At the rev-vdW-DF2 level, trigonal Bi₂GeSb₂Te₇ in P3m1 (+1.5% [11̄00]/[0001] shear strain) shows a strain energy of 0.735 meV per atom and a τ_shear of 0.491 GPa.
According to GGA-PBEsol, rhombohedral As₂MgSn in R3m (-1.5% axial strain in the [0001] direction) has a strain energy of 1.134 meV per atom and a uniaxial stress (tension positive) of -0.884 GPa.